| compound | symmetry | theory | shear modulus [GPa] | Young's modulus E [GPa] | Poisson ratio (ν) | theoretical density [g/cm^3] | hydrostatic bulk modulus [GPa] | elastic anisotropy (universal index) | observed |
|---|---|---|---|---|---|---|---|---|---|
| Mg2Rh3Al | Cmmm | r2SCAN | 84.2 | 213 | 0.27 | 7.52 | 152 | 0.04 | - |
| Au1 Nd1 Sn1 | P6_3mc, No. 186 | r2SCAN | 43.7 | 111 | 0.27 | 10.2 | 79.6 | 0.27 | - |
| NiC4O4·4H2O | C2/c | r2SCAN+U+rVV10 | 11.5 | 31.0 | 0.35 | 2.15 | 24.9 | 12 | - |
| MgRh4ZnAl2 | P4/mmm | r2SCAN | 103 | 262 | 0.27 | 8.55 | 189 | 0.02 | - |
| Au1 Cu1 Ga2 Te4 | I-4, No. 82 | r2SCAN+rVV10 | 24.2 | 63.6 | 0.32 | 6.70 | 57.4 | 0.74 | - |
| Nb1 Se4 | P4/mcc, No. 124 | r2SCAN | 40.1 | 97.3 | 0.21 | 5.95 | 56.2 | 0.45 | - |
| As2 Ni1 Rh1 Sr1 | P4/nmm, No. 129 | r2SCAN | 50.8 | 132 | 0.30 | 7.49 | 111 | 0.27 | - |
| Au2SCl2 | P-1 | r2SCAN+rVV10 | 9.7 | 26.3 | 0.36 | 7.43 | 28.3 | 4.0 | - |
| Au1 Ni1 Se4 | P2/m, No. 10 | r2SCAN | 27.8 | 68.4 | 0.23 | 7.34 | 38.8 | 1.3 | - |
| MgTi2O2(PO4)2 | P21/c | r2SCAN | 62.2 | 158 | 0.27 | 3.27 | 107 | 0.48 | - |
| Ag2 Au1 Mg3 | P-3m1, No. 164 | r2SCAN | 32.2 | 84.8 | 0.32 | 7.56 | 77.9 | 2.7 | - |
| SrPd4O8 | R-3m | r2SCAN | 38.3 | 99.8 | 0.30 | 5.37 | 77.2 | 1.9 | - |
| Cl4 Co1 Li2 | P2/m, No. 10 | r2SCAN+U | 17.5 | 43.4 | 0.24 | 2.67 | 27.4 | 0.32 | - |
| B2 Cu1 Pt2 | I4/mmm, No. 139 | r2SCAN | 75.2 | 202 | 0.34 | 13.7 | 210 | 0.19 | - |
| Nb1 Ni1 Se3 | P2_1/m, No. 11 | r2SCAN+rVV10 | 22.5 | 56.1 | 0.25 | 6.02 | 30.4 | 2.7 | - |
| Mg1 P2 Si1 | Pna2_1, No. 33 | r2SCAN | 37.2 | 96.4 | 0.30 | 2.26 | 78.2 | 0.26 | Mg1 P2 Si1 (chalcopyrite, I-42d): density = 2.3 g/cm³ (298 K, X-ray) |